Calculated properties

Compound & Case & Method & Remark & Result \\
\hline
the aqueous cleavage of the Si-Si bond of Si(SiH3)(OH)2-SiH3 (a cluster model of silicon) by water & 4 further explicit waters, in pure water, an alternative to the lowest path found, associative path & r2SCAN-D4/SMD//B3LYP-D4 & this method missed its lab check & Δ‡G at 25 °C (greatest increase from the reactants or any preceding local minimum) 79.5 kJ mol⁻¹ \\
Si-Si scission by NH2O⁻(aq) (Si model cluster: SiHF2-SiH3) & 3 additional explicit water molecules, 1 M etchant, associative pathway, not the lowest path found & DLPNO-CCSD(T)/CBS//B3LYP-D4 plus ωB97M-V/SMD solvation & this method missed its lab check; rough, as a constrained structure stands in for a saddle & Δ‡G at 25 °C (greatest increase from the reactants or any preceding local minimum) 53.1 kJ mol⁻¹ \\
HF-mediated In–Sb bond scission in the InSb model cluster InCl2(H2O)-SbH2 in water & microsolvated by 3 additional H2O, etchant at 1 M, associative route (new group binds the metal first), not the lowest identified & PBE0-D3(BJ)/SMD//B3LYP-D4 & this method missed its lab check; the vibrations don't confirm a saddle; the metal has fewer neighbors than in many solids, so may react far more easily than its film; the metal may hold too few waters; ωB97M-V's barriers on metals are below measured ones & Δ‡G at 25 °C (greatest increase from the reactants or any preceding local minimum) 113.9 kJ mol⁻¹ \\
the aqueous cleavage of the Si-O bond of Si(OSiH3)2F-OSiH3 (a cluster model of SiO2) by acetic acid & 3 further explicit waters, etchant at 1 mol/L, associative path & LC-ωPBE-D3(BJ)/SMD//B3LYP-D4 & this method missed its lab check & Δ‡G at 25 °C (greatest increase from the reactants or any preceding local minimum) 80.8 kJ mol⁻¹; log10 of the per-bond transition state theory rate in s⁻¹ at 25 °C in 1 M etchant -1.4 \\
the aqueous cleavage of the Si-O bond of SiF3-OSi(OH)3 (a cluster model of SiO2) by F⁻ & 6 further explicit waters, etchant at 1 mol/L, an alternative to the lowest path found, associative path & r2SCAN-D4/SMD//B3LYP-D4 & this method missed its lab check & Δ‡G at 25 °C (greatest increase from the reactants or any preceding local minimum) 31.4 kJ mol⁻¹ \\
reaction of the HF2⁻ anion with TiF3–OTi(OH)3 (model compound for TiO2) that cleaves the Ti–O linkage in water & 3 further explicit waters, etchant at 1 mol/L, a second alternative to the lowest path found, a path on which the metal first binds the new group & r2SCAN-D4/SMD//B3LYP-D4 & this method missed its lab check; the metal has fewer neighbors than in many solids, so may react far more easily than its film; the metal may hold too few waters; ωB97M-V's barriers on metals are below measured ones; forms with a further bridge, which can be much lower, were left out & Δ‡G at 25 °C (greatest increase from the reactants or any preceding local minimum) 77.1 kJ mol⁻¹ \\
the aqueous cleavage of the Si-Si bond of SiH(OSiH3)(SiH3)-SiH3 (a cluster model of silicon's native oxide) by HF2⁻ with NH4⁺ & 3 further explicit waters, etchant at 1 mol/L, its parts already together, associative path & ωB97M-V/SMD//B3LYP-D4 & this method missed its lab check; B3LYP-D4 and ωB97M-V disagree, so the saddle may be misplaced & Δ‡G at 25 °C (greatest increase from the reactants or any preceding local minimum) 79.9 kJ mol⁻¹; log10 of the reaction rate per bond in 1/s from the Eyring equation at 25 °C with the preassociated etchant complex at 1 M -1.2 \\
reaction of the H2F3⁻ anion with Si(OSiH3)2(OH)–OH (model compound for SiO2) that cleaves the Si–O linkage in water & associative attack at 1 molar etchant, with 3 more water molecules included explicitly & PBE0-D3(BJ)/SMD//B3LYP-D4 & this method missed its lab check & Δ‡G at 25 °C (greatest increase from the reactants or any preceding local minimum) 56.5 kJ mol⁻¹; log10 of the per-bond transition state theory rate in s⁻¹ at 25 °C in 1 M etchant 2.9 \\
the aqueous cleavage of the Si-O bond of Si(C(CH3)3)(OH)2-OSiH3 (a cluster model of a low-k film or a silane's monolayer) by water (helped by H3PO4) & 3 further explicit waters, etchant at 1 mol/L, associative path & ωB97M-V/C-PCM//B3LYP-D4 & this method missed its lab check & Δ‡G at 25 °C (greatest increase from the reactants or any preceding local minimum) 128.8 kJ mol⁻¹; log10 of the per-bond transition state theory rate in s⁻¹ at 25 °C in 1 M etchant -9.8 \\
Si-H bond scission in Si(OSiH3)(SiH3)2-H by water, helped by H3PO4, in aqueous solution (cluster model of native silicon oxide) & associative attack at 1 molar etchant, with 3 more water molecules included explicitly & ωB97M-V/SMD//B3LYP-D4 & this method missed its lab check & Δ‡G at 25 °C (greatest increase from the reactants or any preceding local minimum) 104.2 kJ mol⁻¹; log10 of the per-bond transition state theory rate in s⁻¹ at 25 °C in 1 M etchant -5.5; common logarithm of the per-bond second-order rate constant k_2 in L mol⁻¹ s⁻¹ (Eyring theory, 25 °C, infinite dilution) -5.5 \\
Ti–O bond rupture upon OH⁻ attack on the Ti-silicate model compound Ti(OSiH3)2(OH)-OSiH3 in aqueous media & explicit solvation by 3 extra waters, 1 molar etchant, hydrolytic mechanism & LC-ωPBE-D3(BJ)/SMD//B3LYP-D4 & this method missed its lab check; the metal has fewer neighbors than in many solids, so may react far more easily than its film; the metal may hold too few waters; ωB97M-V's barriers on metals are below measured ones; forms with a further bridge, which can be much lower, were left out & Δ‡G at 25 °C (greatest increase from the reactants or any preceding local minimum) 29.8 kJ mol⁻¹; log10 of the per-bond transition state theory rate in s⁻¹ at 25 °C in 1 M etchant 7.6 \\
the aqueous cleavage of the Si-N bond of Si(OH)3-NH2 (a cluster model of silicon nitride) by HF2⁻ & 4 further explicit waters, etchant at 1 mol/L, associative path & PBE0-D3(BJ)/SMD//B3LYP-D4 & this method missed its lab check; ωB97M-V's Si-N barriers are far below those from measured etch rates & Δ‡G at 25 °C (greatest increase from the reactants or any preceding local minimum) 30.0 kJ mol⁻¹; log10 of the per-bond transition state theory rate in s⁻¹ at 25 °C in 1 M etchant 7.5 \\